Computed values

At the r2SCAN+rVV10 level, the etch step (*Si)GeF3 + F2(g) → *SiF + GeF4(g) (F2 breaking the last Ge-Si back bond) on Si(111):H with one H per top Si (1.15 nm² cell) shows a ΔZPE of reaction (separated reactants → separated products) of 0.06 eV.